BaLa₂TiO₆ [R32, rhombohedral]
functional: r2SCAN0
calculated band gap: 4.5 eV

Pd₃Ni₃GeSi₂ [P6̄, hexagonal]
functional: LDA
calculated band gap: 0.0 eV

YVS₆, nanosheet, ε_biax = +2.4% in plane
functional: r2SCAN+rVV10
calculated band gap: 0.0 eV

3C-BaCrO₃
functional: SCAN
remark: not the ground state
formation energy: -2.6 eV/atom

CsCrP₂Se₇ [C2, monoclinic]
functional: SCAN
largest spin moment on one atom: 2.971 μB

CsSnCl2Br [P4/mmm], +3% biaxial strain in the (001) plane, other dimensions held
functional: SCAN
mean in-plane stress, positive in tension: 1.712 GPa

PbSi₇C₈ [P3m1, trigonal]
functional: LDA
density: 4.697 g/cm³
mean distance to the nearest neighbour: 1.889 Å
lattice constant a: 3.138 Å
lattice constant c: 20.72 Å
mean distance from the Pb site to its 4 nearest neighbours: 2.147 Å

AlB5P6 [Cm]
functional: GFN1-xTB (tight binding)
volume: 13 Å³/atom

chalcopyrite CuGaSe2 [I-42d], at 2 GPa
functional: PBEsol
calculated band gap: 0.3 eV
experiment: CuGaSe2 (chalcopyrite, I-42d) at ambient pressure: band gap = 1.68 eV (300 K)

Nb₂ZrRe [P2/m, monoclinic]
functional: PBEsol
lowest optical phonon at the zone centre (negative if imaginary): 130.7 cm⁻¹

Mg₂Cd₃ZnTe₆ [C222, orthorhombic], ε_[100] = +1%, uniaxial
functional: PBE
mean electron effective mass: 0.10 m_e

CoCuAl4 [P4/mmm]
functional: PET-OMat-S (machine-learned potential)
formation energy: -0.2 eV/atom

LiNiAl₂ [Fm3̄m, cubic]
functional: LDA
density of states within about 0.2 eV of the Fermi level: 0.248 states/eV per atom
mean Fermi velocity: 9.397 10⁵ m/s

Hg₂MgSTe₂ [Imm2, orthorhombic]
functional: PBEsol
remark: without LO-TO splitting
highest zone-center phonon frequency: 323 cm-1

CuPt-ordered InGaSb₂
functional: PBEsol
density: 5.624 g/cm³
mean distance to the nearest neighbour: 2.694 Å
lattice constant a: 4.467 Å
lattice constant c: 21.94 Å
mean distance from the Sb site to its 4 nearest neighbours: 2.739 Å

In₆P₅Sb [Cm, monoclinic]
functional: PET-OMAD-S (machine-learned potential)
lowest optical phonon at the zone centre (negative if imaginary): 39.90 cm⁻¹